Simulation summary

| crystal | case | method | remark | result |
|---|---|---|---|---|
| Pca2_1 ZrO2 (001) slab in vacuum (6 cation layers) | polar c axis, +1.5% in-plane biaxial strain, 1 OH⁻ on the P+ face and 1 H⁺ on the P− face per 27 Å² | r2SCAN on r2SCAN+rVV10 geometries | not checked against measurements; rough, as the bare film leaves this phase | E(products) − E(reactants) per pair of charges put on the faces when the bare slab takes up H2O -1.073 eV |
| a free-standing (001) film of 12 cation layers cut from polar orthorhombic (Pca21) HfO2 | polar axis c, with 2 H2O taken up on each face and 1 × (H⁺ taken off on the positive face and H⁺ added on the negative face) per 26 Å² cell | one-shot HSE06 on r2SCAN+rVV10 orbitals and geometries | not checked against measurements; rough, as the bare film leaves this phase | change in total energy per cell when the adsorbate-free film takes up H2O (negative if stabilizing) -5.122 eV |
| Pca2_1 Hf0.5Zr0.5O2 (001) slab in vacuum (6 cation layers) | polar c axis, alternating Hf and Zr planes, 2 H2O adsorbed on each surface per 26 Å² cell, surfaces labeled by the as-cut polarization | r2SCAN+rVV10 | this method missed its lab check; the film left that phase as it relaxed, and what it became depends on the search; rough, as the bare film leaves this phase | [E(slab + n H2O) − E(bare slab) − n E(H2O)]/n -1.651 eV |
| freestanding (0001)-oriented film of wurtzite GaN (P63mc, 2 cation layers thick) | 2×2 cell, with 1 × (N³⁻ added on the positive face and N³⁻ taken off on the negative face) per 35 Å² cell, faces named by its polarization as cut | one-shot HSE06 on r2SCAN+rVV10 orbitals and geometries | not checked against measurements; the film left that phase as it relaxed, and what it became depends on the search; the phase may yet survive in DFT; rough, as the bare film leaves this phase | surface charge-pair formation energy E_f with respect to the clean film (per pair, negative when favoured) 4.710 eV |
| freestanding (0001)-oriented film of wurtzite ZnO (P63mc, 6 cation layers thick) | 2×2 supercell, 2 Cl⁻ adsorbed on the positive surface and as many H⁺ on the negative surface per 36 Å² cell | r2SCAN on r2SCAN+rVV10 geometries | not checked against measurements; rough, as the bare film leaves this phase | E(products) − E(reactants) per pair of charges put on the faces when the bare slab takes up HCl -3.576 eV |